First-principles data

HSE06 ΔSCF gives an N atom (bonded to 4 Ga at 1.91 to 1.99 Å; 2.3 Å from the defect's centre; 3.6 Å into the GaN from the interface at the N face (000-1) of GaN) at interstitial H (charge -1; 2.3 Å into the GaN from the interface at the N face (000-1) of GaN) in a stack of pseudomorphic Al0.25Ga0.75N/GaN(0001) (remark: atoms' shifts narrowly missed their lab check; one small model of the interface; the alloy is an ordered stand-in) a N 1s CLS vs. the same atom with the defect absent of -0.60 eV. HSE06 ΔSCF on r²SCAN+rVV10 geometries gives an N atom (in C2H6N; bonded to 2 C, and to Si of the surface) of reacted HfCp(NMe2)3 (split into C9H17HfN2 (on Ge) and C2H6N (on Si)) on bare Si0.5Ge0.5(100), with buckled dimers (p(2×2)) (coverage 0.82 per nm²) (remark: not checked against measurements; one random arrangement of the alloy; other products may be lower) a core-level shift of N 1s, referenced to N bonded to 2 C and Hf in isolated HfCp(NMe2)3, mean of 3 such atoms of 0.13 eV. PBEsol ΔSCF on r²SCAN+rVV10 geometries predicts that an N atom (bonded to 2 H and C, and to Cu of the surface; one of 2 alike) of intact adsorbed ethylenediamine on clean Cu(111) (θ = 1.14 nm⁻²) (remark: not checked against measurements) has a core-level N 1s binding-energy shift (relative to N bonded to 2 H and C in gaseous ethylenediamine, a mean over 2 such atoms, after adding the adsorbate-free surface's work function) of 0.05 eV. PBEsol ΔSCF on r²SCAN geometries predicts that an N atom (bonded to 5 Ti at 2.06 to 2.15 Å; 2.5 Å from the defect's centre; 2.1 Å into the electrode from the electrode's outer plane) at Al on Ti's site (0.4 Å outside the electrode's outer plane) in a stack of m-phase HfO2(010) film between TiN(001) contacts (remark: atoms' shifts narrowly missed their lab check; one small model of the interface; the stack has a lower, rebuilt form) has a N 1s CLS vs. the same atom with the defect absent of -0.29 eV, an initial-state part of the defect-induced N 1s BE shift (same atom, with vs. without the defect) of -0.29 eV and a core-hole screening contribution to the N 1s shift with respect to the same atom in the absence of the defect of 0.00 eV. r²SCAN ΔSCF on HSE06 geometries predicts that an N atom (bonded to 3 Si at 1.71 to 1.78 Å; 3.2 Å from the defect's centre; 0.8 Å into the amorphous SiO2 from the interface) at an N vacancy with added Cl (charge 0; 1.9 Å into the amorphous SiO2 from the interface) in a stack of layer of SiO2 on top of Si3N4 (remark: atoms' shifts narrowly missed their lab check; one small model of the interface; atoms move off their sites; includes this model's interface dipole) has a N 1s chemical shift from the average binding energy in the bulk-like region of the amorphous Si3N4 in the absence of the defect of 1.61 eV. PBEsol ΔSCF on r²SCAN+rVV10 geometries predicts that an N atom (bonded to 2 H and N) of intact adsorbed N2H4 on bare β-Si3N4(0001) (coverage 0.67 per nm²) (remark: not checked against measurements; the surface is metastable, as it has a lower form) has a chemical shift ΔEb of the nitrogen 1s binding energy relative to nitrogen bonded to 2 hydrogen atoms and to nitrogen in N2H4 vapour of 0.30 eV. HSE06 ΔSCF on r²SCAN+rVV10 geometries gives an N atom (in C4H13N2Si; bonded to 2 C and Si) of reacted SiH(NMe2)3 (split into C4H13N2Si (on Ga and N) and C2H6N (on Ga)) on clean GaN(10-10) surface (θ = 1.01 nm⁻²) (remark: not checked against measurements; other products may be lower) a N 1s core-level shift relative to N bonded to 2 C and Si in gas-phase SiH(NMe2)3 of -0.11 eV. PBEsol ΔSCF on r²SCAN+rVV10 geometries predicts that an N atom (in C8H26N4Zr; bonded to H, 2 C and Zr; donating an H bond to O; one of 2 alike) of reacted Zr(NMe2)4 (turned into C8H26N4Zr (with H2 from the slab, on O)) on (-111) face of monoclinic-phase HfO2 hydroxylated to 2.3 terminal and 2.3 bridging OH nm⁻² with 2.3 coadsorbed H2O nm⁻² (θ = 0.76 nm⁻²) (remark: not checked against measurements; other products may be lower) has a change in N 1s binding energy from that of N bonded to 2 C and Zr in tetrakis(dimethylamino)zirconium vapour of 1.69 eV. RPBE ΔSCF on r²SCAN+rVV10 geometries gives an N atom (bonded to 2 C and Hf) of intact adsorbed HfCp(NMe2)3 on clean RuAl(110) surface (θ = 1.00 nm⁻²) (remark: not checked against measurements; partly dissociated, with a bond stretched by over 18%; at best metastable, as a reacted form is lower; the hole is probably overscreened in this small cell; a charge-transfer final state, so the main line may lie higher) a core-level N 1s binding-energy shift (relative to N bonded to 2 C and Hf in gaseous HfCp(NMe2)3, a mean over 3 such atoms, after adding the adsorbate-free surface's work function) of -0.36 eV. r²SCAN ΔSCF on r²SCAN+rVV10 geometries predicts that an N atom (bonded to 2 C and Ta; one of 3 alike) of intact adsorbed Ta(NMe2)5 on clean, distorted cubic TaN(100) surface (θ = 0.65 nm⁻²) (remark: not checked against measurements; the thin slab distorts; the surface is metastable, as it has a lower form; partly dissociated, with a bond stretched by over 18%; the slab is probably too thin, so it may be 0.4 eV off; the hole is probably overscreened in this small cell; a charge-transfer final state, so the main line may lie higher) has a core-level N 1s binding-energy shift (relative to N bonded to 2 C and Ta in gaseous Ta(NMe2)5, a mean over 5 such atoms, after adding the adsorbate-free surface's work function) of -0.91 eV and a final-state (screening) part of the N 1s shift (relative to N bonded to 2 C and Ta in gaseous Ta(NMe2)5, a mean over 5 such atoms, after adding the adsorbate-free surface's work function) of -1.64 eV. r²SCAN ΔSCF on r²SCAN+rVV10 geometries predicts that an N atom (in C8H24N4Ta; bonded to 2 C and Ta; one of 2 alike) of reacted Ta(NMe2)5 (split into C8H24N4Ta (on Mo) and C2H6N (on Mo)) on bare Mo(110) (coverage 0.89 per nm²) (remark: not checked against measurements; other products may be lower; the hole is probably overscreened in this small cell; a charge-transfer final state, so the main line may lie higher) has a core-level N 1s binding-energy shift (relative to N bonded to 2 C and Ta in gaseous Ta(NMe2)5, a mean over 5 such atoms, after adding the adsorbate-free surface's work function) of -0.21 eV and a final-state (screening) part of the N 1s shift (relative to N bonded to 2 C and Ta in gaseous Ta(NMe2)5, a mean over 5 such atoms, after adding the adsorbate-free surface's work function) of -1.72 eV. r²SCAN ΔSCF on r²SCAN+rVV10 geometries gives an N atom (bonded to 2 C and Hf; accepting an H bond from O; one of 4 alike) of intact adsorbed Hf(NEt2)4 on amorphous Al2O3 with a surface OH density of 7.2 nm⁻² (θ = 0.45 nm⁻²) (remark: not checked against measurements; one small patch, and a learned potential made the glass; the surface is metastable, as it has a lower form; at best metastable, as a reacted form is lower) a nitrogen 1s core-electron binding-energy shift relative to N bonded to 2 C and Hf in gaseous Hf(NEt2)4 of -0.79 eV, an initial-state part of the N 1s shift (relative to N bonded to 2 C and Hf in gaseous Hf(NEt2)4) of -0.26 eV and a final-state (screening) part of the N 1s shift (relative to N bonded to 2 C and Hf in gaseous Hf(NEt2)4) of -0.53 eV. r²SCAN ΔSCF on r²SCAN+rVV10 geometries predicts that an N atom (in C4H12N2Si; bonded to 2 C and Si, and to Ir of the surface) of reacted SiH2(NMe2)2 (split into C4H12N2Si (on Ir and O), H (on O) and H (on Ir)) on Ir(111) with one fcc-bound O atom per four top-layer Ir atoms (2×2 periodicity) (θ = 0.98 nm⁻²) (remark: not checked against measurements; other products may be lower) has a core-level N 1s binding-energy shift (relative to N bonded to 2 C and Si in gaseous SiH2(NMe2)2, after adding the adsorbate-free surface's work function) of 0.53 eV, an initial-state part of the N 1s shift (relative to N bonded to 2 C and Si in gaseous SiH2(NMe2)2, after adding the adsorbate-free surface's work function) of 3.33 eV and a final-state (screening) part of the N 1s shift (relative to N bonded to 2 C and Si in gaseous SiH2(NMe2)2, after adding the adsorbate-free surface's work function) of -2.80 eV. RPBE ΔSCF on r²SCAN+rVV10 geometries gives an N atom (in H3N2; bonded to 2 H and N, and to Ti of the surface) of the adsorbed product of the step N2H4 → NHNH2* + H* (N2H4 dissociates at a bond to H) on clean Ti(0001) (θ = 0.84 nm⁻²) (remark: not checked against measurements; the product may have lower forms) a N 1s binding energy shift with respect to N bound to 2 H and another N in gaseous N2H4 (adsorbate-free surface's work function added) of -1.17 eV. r²SCAN ΔSCF on r²SCAN+rVV10 geometries gives an N atom (in C6H19AlN3; bonded to H, 2 C and Al) of reacted Al(NMe2)3 (turned into C6H19AlN3 (with H from the slab, on O)) on Si(100)-(2×1), with one OH and one H on each dimer, and every OH on the same side of the row (coverage 0.85 per nm²) (remark: not checked against measurements; the surface is metastable, as it has a lower form; other products may be lower) a N 1s core-electron binding energy shift (ΔCEBE) from N bonded to 2 C and Al in an isolated Al(NMe2)3 molecule of 2.38 eV, an initial-state part of the N 1s shift (relative to N bonded to 2 C and Al in gaseous Al(NMe2)3) of 3.03 eV and a final-state (screening) part of the N 1s shift (relative to N bonded to 2 C and Al in gaseous Al(NMe2)3) of -0.65 eV. HSE06 ΔSCF on r²SCAN geometries gives Sn at a substitutional site next to N at a substitutional site in C (Fd-3m) (charge +1, atom: N with 3 C at 1.51 Å and 1 Sn at 1.91 Å, part of the defect) (remark: such values missed their lab check; one k-point can split like atoms by about 0.3 eV) a ΔEB(N 1s) relative to N_C (q = +1) of -1.42 eV. HSE06 ΔSCF on r²SCAN geometries predicts that a missing N atom next to a Be dopant on a B site in h-BN (P6_3/mmc) (at the measured lattice, charge -2, atom: N with 2 B at 1.40 to 1.41 Å and 1 Be at 1.60 Å, 1.6 Å from the defect) (remark: such values missed their lab check) has an EB(N 1s) − EB(N 1s, perfect crystal) of -3.32 eV. HSE06 ΔSCF on r²SCAN+rVV10 geometries gives an N atom (in C2CoNO3; bonded to O and Co) of the adsorbed product of the step Co(CO)3(NO) → Co(CO)2(NO)* + CO on α-cristobalite SiO2(101) with 4.9 Q³ silanols/nm² (θ = 0.61 nm⁻²) (remark: not checked against measurements; the product may have lower forms) a ΔEB(N 1s) referenced to gas-phase Co(CO)3(NO) (N bonded to O and Co) of -1.42 eV. r²SCAN ΔSCF on r²SCAN+rVV10 geometries predicts that an N atom (bonded to 2 C and Si, and to In of the surface; one of 2 alike) of intact adsorbed SiMe2(NMe2)2 on bare (111) surface of cubic bixbyite In2O3 (θ = 0.56 nm⁻²) (remark: not checked against measurements) has a ΔBE(N 1s) relative to N bonded to 2 C and 1 Si in Me2Si(NMe2)2(g) of 1.22 eV, an initial-state term of the nitrogen 1s core-level shift (CLS), taking nitrogen bonded to 2 C and Si in an isolated (CH₃)₂Si[N(CH₃)₂]₂ molecule as zero of 2.66 eV and a N 1s core-level shift due to final-state relaxation (reference: nitrogen attached to 2 C and one Si in an isolated SiMe2(NMe2)2 molecule) of -1.44 eV. PBEsol ΔSCF on r²SCAN+rVV10 geometries predicts that an N atom (bonded to 2 C and Hf; one of 2 alike) of intact adsorbed Hf(NMe2)4 on clean Pt(111) (θ = 0.94 nm⁻²) (remark: not checked against measurements) has a N 1s CLS (reference: N bonded to 2 C and Hf in gaseous Hf(NMe2)4, adsorbate-free surface WF added) of 0.27 eV. HSE06 ΔSCF gives an N atom (bonded to 1 Al at 1.83 Å and 3 Ga at 1.96 to 2.06 Å; 2.8 Å from the defect's centre; 1.2 Å into the Al0.25Ga0.75N from the interface at the metal face (0001) of Al0.25Ga0.75N) at a Ga dangling bond (backed by three N) with added F (charge 0; 0.2 Å into the Al0.25Ga0.75N from the interface at the metal face (0001) of Al0.25Ga0.75N) in a stack of SiO2 on the polar planes of Al0.25Ga0.75N (remark: atoms' shifts narrowly missed their lab check; one small model of the interface) a N 1s CLS vs. the same atom with the defect absent of 0.41 eV. PBEsol ΔSCF on r²SCAN+rVV10 geometries gives an N atom (bonded to 3 Si) of intact adsorbed trisilylamine on pristine anatase TiO2(101) (θ = 0.86 nm⁻²) (remark: not checked against measurements; at best metastable, as a reacted form is lower) a N 1s binding energy shift relative to N bonded to 3 Si in gas-phase SiH3(NSi2H6) of -0.39 eV. PBEsol ΔSCF on r²SCAN+rVV10 geometries gives an N atom (bonded to N and O, and to Co of the surface) of intact adsorbed N2O on clean Co(0001) (θ = 1.19 nm⁻²) (remark: not checked against measurements; at best metastable, as a reacted form is lower) a core-level N 1s binding-energy shift (relative to N bonded to N and O in gaseous N2O, after adding the adsorbate-free surface's work function) of -7.88 eV. r²SCAN ΔSCF on HSE06 geometries predicts that an N atom (bonded to 3 Si at 1.66 to 1.76 Å; 5.3 Å from the defect's centre; 5.4 Å into the amorphous Si3N4 from the interface at the metal face (0001) of Al0.25Ga0.75N) at an N vacancy (charge 0; spin moment 1 μB; 3.7 Å into the amorphous Si3N4 from the interface at the N face (000-1) of Al0.25Ga0.75N) in a stack of Si3N4 on the polar planes of Al0.25Ga0.75N (remark: atoms' shifts narrowly missed their lab check; one small model of the interface; the mean of any spin-split line; the carrier is trapped on other atoms nearby; includes this model's interface dipole) has a ΔBE(N 1s) vs. the interior average of defect-free Al0.25Ga0.75N of 0.53 eV.